crystal  symmetry  method  E_mix (ref. SiGe and SiSn, both Cm) [meV per atom]
monoclinic Si6Sn5Ge  No. 8  GGA-PBE  -8.646
monoclinic Si3Sn2Ge  No. 8  PW91  4.396